InGaCuO4 (space group R3m), uniaxial strain ∥ [11-20]: -0.75% by DFT (PBE) → average volume per atom 12.0 A^3/atom